DFT results

At the r2SCAN level, Ba1 Cd3 Pt1 [I4mm] (same cell size and shape as BaPtIn3) (remark: without LO-TO splitting) shows a top optical phonon of 146 cm⁻¹. At the PBEsol level, O6 Pb1 Ru1 Te1 [P312] ((0001) in-plane biaxial strain of +2%) (remark: without LO-TO splitting) shows a top optical phonon of 628 cm⁻¹. According to r2SCAN, Na1 S2 Sc1 [P-3m1] has a volume of 20.3 Å³ per atom. At the r2SCAN level, Ba2GaO3Cl [P4/nmm] shows an energy of formation of -2.66 eV per atom. According to r2SCAN, Mg1 O6 Sr1 W1 Y1 [Cm] (same cell size and shape as CaMgYWO6) has a mean distance to the nearest neighbour of 2.029 Å and a mean distance from the Sr site to its 5 nearest neighbours of 2.490 Å. At the PBEsol level, Cd1 Mg1 Sc2 [Fm-3m] (same cell size and shape as MgSc2In) shows an electron-phonon coupling constant λ of 0.205 and an electrons' mean free path at 300 K of 4.720 nm. According to PET-OMat-S (machine-learned potential), Nb2VAu9 [P-3m1] (remark: doubtful: the cell and its end members may not have kept one structure) has an energy of mixing from VAu3 and NbAu3 in the Pm-3m structure of 5.542 meV/atom. According to HSE06, Ba2 Ge1 O6 Ti1 [Fm-3m] has a mean electron mass of 0.45 electron masses.